Simulation summary

DFT-r2SCAN predicts that Mg₂TlRbF₆ (Fm3̄m) has an electronic contribution to the dielectric constant from r2SCAN of 2.59.

DFT-r2SCAN predicts that Rh₂BiRbO₆ (R3̄) has an electronic contribution to the dielectric constant from r2SCAN of 6.91.

DFT-r2SCAN predicts that BiTlO₂ (P2₁/m) has an electronic contribution to the dielectric constant from r2SCAN of 5.79.

DFT-r2SCAN predicts that LiSiBO₄ (I4̄) has an electronic contribution to the dielectric constant from r2SCAN of 2.61.

DFT-r2SCAN predicts that orthorhombic LiTiO₅P has an electronic contribution to the dielectric constant from r2SCAN of 3.57.

DFT-r2SCAN gives TiBeCs₂O₄ (F4̄3m) an electronic contribution to the dielectric constant from r2SCAN of 3.54.

DFT-r2SCAN gives BeZnTe₂ (I4̄2d) an electronic contribution to the dielectric constant from r2SCAN of 7.42.

DFT-r2SCAN gives Be₄Sr₃N₄Te (P4/nbm) an electronic contribution to the dielectric constant from r2SCAN of 5.35.

DFT-r2SCAN predicts that KMgCl3 (Pnma) has an electronic contribution to the dielectric constant from r2SCAN of 2.69.

DFT-r2SCAN gives Si₅O₂₅As₆ (R3̄) an electronic contribution to the dielectric constant from r2SCAN of 2.70.

DFT-r2SCAN gives double perovskite TaYBa₂O₆ (Fm3̄m) an electronic contribution to the dielectric constant from r2SCAN of 4.26.

DFT-r2SCAN gives Rb3TlCl4 (Im-3m) an electronic contribution to the dielectric constant from r2SCAN of 3.17.